Formula; Symmetry; System; Method; Remark; Result; experimental value
In2Ni3W; P4/mmm; -; HSE06; -; frequency of the lowest Γ-point optical mode (negative values denote imaginary frequencies) 84.54 1/cm; -
MgNi2Ga; P4/mmm; -; HISS; doubtful: it relaxed to a cell whose proportions differ from the given one's by over 8%; frequency of the lowest Γ-point optical mode (negative values denote imaginary frequencies) 102.4 1/cm; -
PbSnSSe; P2/m; -0.8% biaxial strain in the (010) plane; r2SCAN; -; frequency of the lowest Γ-point optical mode (negative values denote imaginary frequencies) -83.68 1/cm; -
AgLaTe; P4/nmm; -; PBEsol; -; frequency of the lowest Γ-point optical mode (negative values denote imaginary frequencies) 34.22 1/cm; -
ScPOTeSe2; P1; -; r2SCAN; -; frequency of the lowest Γ-point optical mode (negative values denote imaginary frequencies) 60.38 1/cm; -
Pb2Ba2As2O; I4/mmm; -; SOGGA; -; frequency of the lowest Γ-point optical mode (negative values denote imaginary frequencies) -38.41 1/cm; -
Rb3WO3F3; R3; on the lattice of K3WO3F3; PBEsol; -; "frequency of the lowest Γ-point optical mode (negative values denote imaginary frequencies) 48.15 1/cm; average electronic part of the relative permittivity 2.694; static refractive index n(0) averaged over directions 1.641; optical birefringence (extraordinary minus ordinary) -0.070"; -
Sn2HgSe2Te; P3m1; -; PET-OMAD-S (machine-learned potential); -; frequency of the lowest Γ-point optical mode (negative values denote imaginary frequencies) 56.06 1/cm; -
VSnHf2O8; Cmm2; -; r2SCAN; -; frequency of the lowest Γ-point optical mode (negative values denote imaginary frequencies) 85.23 1/cm; -
PbNi2Ti; Fm-3m; fixed TiNi2Sn cell; PBEsol; -; frequency of the lowest Γ-point optical mode (negative values denote imaginary frequencies) 133.1 1/cm; -
MnNbRb2F6; Fm-3m; -; r2SCAN; -; frequency of the lowest Γ-point optical mode (negative values denote imaginary frequencies) 52.66 1/cm; -
SnGeSi6; Pm; -; vdW-DF2; -; frequency of the lowest Γ-point optical mode (negative values denote imaginary frequencies) 59.43 1/cm; -
α-vanadia; -; biaxially strained by +3% in the (100) plane, cell otherwise fixed; PBEsol; -; "frequency of the lowest Γ-point optical mode (negative values denote imaginary frequencies) 68.84 1/cm; average electronic part of the relative permittivity 5.230; static refractive index n(0) averaged over directions 2.287"; unstrained V2O5 (Pmmn): electronic permittivity 4, refractive index 2.42
AlB4N3P2; R3m; -; PET-OMAD-S (machine-learned potential); -; frequency of the lowest Γ-point optical mode (negative values denote imaginary frequencies) 151.3 1/cm; -
HgCdSe2; Pmc21; -; PET-OMat-S (machine-learned potential); -; frequency of the lowest Γ-point optical mode (negative values denote imaginary frequencies) 22.33 1/cm; -
Co2AlSi; Fm-3m; +1.6% biaxial strain in the (110) plane; vdW-DF2; -; frequency of the lowest Γ-point optical mode (negative values denote imaginary frequencies) 188.7 1/cm; -
RuTi5; P4/mmm; -; r2SCAN; -; frequency of the lowest Γ-point optical mode (negative values denote imaginary frequencies) 108.8 1/cm; -
CuAu-ordered copper aluminum selenide; -; -; r²SCAN+D3(BJ); -; frequency of the lowest Γ-point optical mode (negative values denote imaginary frequencies) 51.56 1/cm; -
AuBa2; I4/mmm; -; HSE06; -; frequency of the lowest Γ-point optical mode (negative values denote imaginary frequencies) 48.66 1/cm; -
PtZrS3Se; Cm; -; rVV10; -; frequency of the lowest Γ-point optical mode (negative values denote imaginary frequencies) 84.98 1/cm; -
VSrNO2; Ima2; -; PET-OMAD-S (machine-learned potential); doubtful: it relaxed to a cell whose proportions differ from the given one's by over 8%; frequency of the lowest Γ-point optical mode (negative values denote imaginary frequencies) -403.8 1/cm; -
SnAg2BaTe4; I222; -; SevenNet-0 (machine-learned potential); -; frequency of the lowest Γ-point optical mode (negative values denote imaginary frequencies) 21.43 1/cm; -
CsLiZrF6; P312; -; PBEsol; -; "frequency of the lowest Γ-point optical mode (negative values denote imaginary frequencies) 46.67 1/cm; average electronic part of the relative permittivity 2.072; static refractive index n(0) averaged over directions 1.439; optical birefringence (extraordinary minus ordinary) -0.002"; -
Pb3SnSTe3; R3m; +2% uniaxial strain along [0001], other dimensions held; r2SCAN; -; frequency of the lowest Γ-point optical mode (negative values denote imaginary frequencies) 28.09 1/cm; -
Ta5MoN6; P-6; -; PET-OMAD-S (machine-learned potential); -; frequency of the lowest Γ-point optical mode (negative values denote imaginary frequencies) 150.9 1/cm; -
MgSc2HfO6; R-3; -; HSE06; -; frequency of the lowest Γ-point optical mode (negative values denote imaginary frequencies) 135.1 1/cm; -
PbCl4; C2/c; -; r²SCAN+D3(BJ); -; frequency of the lowest Γ-point optical mode (negative values denote imaginary frequencies) 27.54 1/cm; -
Sc2TiGa; P4/mmm; -; SevenNet-l3i5 (machine-learned potential); -; frequency of the lowest Γ-point optical mode (negative values denote imaginary frequencies) 111.4 1/cm; -
AgLiSe; F-43m; -; r2SCAN; -; frequency of the lowest Γ-point optical mode (negative values denote imaginary frequencies) 112.3 1/cm; -
aluminium monotelluride; Fm-3m; -0.75% strain applied along the [001] axis; PET-OMAD-S (machine-learned potential); -; frequency of the lowest Γ-point optical mode (negative values denote imaginary frequencies) 155.9 1/cm; -
Pb5Sb2OTe; P4/mmm; -; r2SCAN; -; frequency of the lowest Γ-point optical mode (negative values denote imaginary frequencies) -124.6 1/cm; -
IrMo3Ti4; Pmmm; -; PBEsol; -; "frequency of the lowest Γ-point optical mode (negative values denote imaginary frequencies) 93.00 1/cm; e-ph coupling constant 0.791; electron mean free path at room temperature 3.463 nm"; -